r2SCAN run on KRhS2 in P-3m1 finished: formation energy = -0.94 eV/atom
GAM run on InZnAu4Sr in I-4m2, #119 finished: formation energy = -0.26 eV/atom
PBEsol+D3(BJ) run on AsSI in P21/m, #11 finished: formation energy = -0.45 eV/atom
r2SCAN run on Cu2CsF3 in Immm, #71 finished: formation energy = -1.64 eV/atom
PET-OMAD-S (machine-learned potential) run on Ge4SnS3Se2 in Imm2, #44 finished: formation energy = -0.29 eV/atom
GAM run on NaIrSe2 in P-3m1 finished: formation energy = -0.36 eV/atom
PBEsol run on AuPt4 in I4/m, #87 finished: formation energy = 0.05 eV/atom
PBEsol run on Na5F4Br in I4/m finished: formation energy = -2.39 eV/atom
optB88-vdW run on PdNiSi2 in Pmm2 finished: formation energy = -0.33 eV/atom
WC run on Si3Ge3N8 in R-3m, #166 (remark: doubtful: it includes the strain energy of another functional's geometry) finished: formation energy = -0.60 eV/atom
r2SCAN+D3(BJ)-ATM run on ZnMg3O4 in Pm, #6 finished: formation energy = -2.58 eV/atom
PBEsol run on Hg4Se3Te in R3m, #160 finished: formation energy = -0.18 eV/atom